Calculated properties

r²SCAN gives the C$_{\mathrm{i}}$ defect in CaGe$_{2}$Ni$_{4}$ [#140] a binding energy of a single interstitial C atom of -1.63 eV, an effective volume of one added carbon atom of 11.6 Å³ and a Δμ$_{tot}$ of the cell upon incorporation of a single C atom of 0.00 μ_B.